Simulation summary

| compound | space group | theory | bulk modulus B$_0$ [GPa] |
|---|---|---|---|
| low-temperature LiGaSi$_2$O$_6$ clinopyroxene | - | DFT-r2SCAN | 106 |
| Ta$_4$W$_{18}$AsP | P4mm | DFT-r2SCAN | 268 |
| TaAsO$_4$ | P2$_1$/c | DFT-r2SCAN | 77 |
| BaCoN | P4/mmm | DFT-r2SCAN | 81 |
| ZrMnGe | P6$_3$mc | DFT-r2SCAN | 113 |
| Ti$_4$CoBe$_3$ | R$\bar{3}$m | DFT-r2SCAN | 131 |
| Tl2TeO6 | P321 | DFT-r2SCAN | 132 |
| AgMgCdAlS$_4$ | I$\bar{4}$ | r2SCAN+rVV10 | 68 |
| Ni7Pt5 | P2 | DFT-r2SCAN | 218 |
| LiCuZnSiS$_4$ | Pc | DFT-r2SCAN | 65 |
| rhombohedral TcIn$_{22}$Sc$_{8}$MgS$_{48}$ | R3 | DFT-r2SCAN | 84 |
| Ni$_{27}$Bi$_{15}$S$_{16}$ | P1 | DFT-r2SCAN | 70 |
| ZrNi$_4$Ge$_2$ | P4$_2$/mnm | DFT (LDA) | 204 |
| CoNi$_2$Cu$_4$ | R$\bar{3}$m | DFT-r2SCAN | 187 |
| TiSn$_6$O$_8$ | F$\bar{4}$3m | r2SCAN+rVV10 | 36 |
| perovskite SrVO$_3$ | - | DFT-r2SCAN | 198 |